{"formula": "AgCeCu₂", "sg": "P6₃/mmc", "case": "lattice parameters set to MgCeCu₂ values", "xc": "MS1", "remark": "doubtful: the average over energy may be far from the value at the Fermi level itself, and can even change the other way", "DOS within ~0.2 eV of E_F [states/eV per atom]": 1.513}
{"formula": "Pd2Ga", "sg": "I4/mcm", "xc": "mBEEF", "DOS within ~0.2 eV of E_F [states/eV per atom]": 0.370}
{"formula": "Hf₂ZrNiSi₄", "sg": "Pmm2", "xc": "MS-PBEl", "DOS within ~0.2 eV of E_F [states/eV per atom]": 0.355}
{"formula": "LaHg₂Tl", "sg": "Fm-3m", "xc": "DFT (r2SCAN)", "remark": "doubtful", "DOS within ~0.2 eV of E_F [states/eV per atom]": 0.366}
{"formula": "Ni₂CoPb", "sg": "F-43m", "case": "lattice parameters set to Ni₂CoSn values", "xc": "MGGAC", "DOS within ~0.2 eV of E_F [states/eV per atom]": 0.687, "average Fermi velocity [10⁵ m/s]": 4.973, "spin polarization near E_F [%]": -41.95, "maximum local spin moment [μB]": 1.695}
{"formula": "barium ruthenate (BaRuO₃)", "sg": "P6₃mc", "case": "under biaxial strain of +1.5% in the (10-10) plane", "xc": "DFT (r2SCAN)", "DOS within ~0.2 eV of E_F [states/eV per atom]": 0.661, "ΔE vs. the undeformed cell [meV/atom]": 3.307, "mean in-plane normal stress in the tension-positive convention [GPa]": 2.712}
{"formula": "PtMoS₄", "sg": "C2/m", "case": "lattice parameters set to PtMoSe₄ values", "xc": "DFT-LDA", "DOS within ~0.2 eV of E_F [states/eV per atom]": 0.555}
{"formula": "ZrNb₂MoGe₄", "sg": "R-3m", "xc": "WC", "DOS within ~0.2 eV of E_F [states/eV per atom]": 0.913}
{"formula": "L12 Pt3Ag", "sg": "Pm-3m", "case": "+0.75% uniaxial strain along [111]", "xc": "DFT (PBEsol)", "remark": "doubtful", "DOS within ~0.2 eV of E_F [states/eV per atom]": 0.918}
{"formula": "Ti₄AuHgC₂", "sg": "P-6m2", "xc": "MS-B86bl", "DOS within ~0.2 eV of E_F [states/eV per atom]": 0.622}
{"formula": "AlRu₂MoN₄", "sg": "P3m1", "xc": "r2SCAN+rVV10", "DOS within ~0.2 eV of E_F [states/eV per atom]": 0.428}
{"formula": "LaCuGe", "sg": "P63/mmc", "case": "on the lattice of YbCuGe", "xc": "PBEsol+SOC", "DOS within ~0.2 eV of E_F [states/eV per atom]": 0.573}
{"formula": "CaCu₆Ga₂", "sg": "P4/mmm", "case": "lattice parameters set to CaCu₆Si₂ values", "xc": "WC", "DOS within ~0.2 eV of E_F [states/eV per atom]": 0.352}
{"formula": "TiMoS₂Te₂", "sg": "P-6m2", "case": "lattice parameters set to HfMoS₂Te₂ values", "xc": "hybrid DFT (HSE06)", "DOS within ~0.2 eV of E_F [states/eV per atom]": 0.237, "maximum local spin moment [μB]": 0.087}
{"formula": "MnFe₂MgN", "sg": "P4/mmm", "xc": "DFT-LDA", "DOS within ~0.2 eV of E_F [states/eV per atom]": 0.922, "spin polarization near E_F [%]": -12.40, "maximum local spin moment [μB]": 1.290}
{"formula": "cobalt monoboride (CoB)", "sg": "Pnma", "case": "[100]–[010] shear strain: +1.5%", "xc": "DFT (r2SCAN)", "remark": "doubtful: the average over energy may be far from the value at the Fermi level itself, and can even change the other way", "DOS within ~0.2 eV of E_F [states/eV per atom]": 0.190}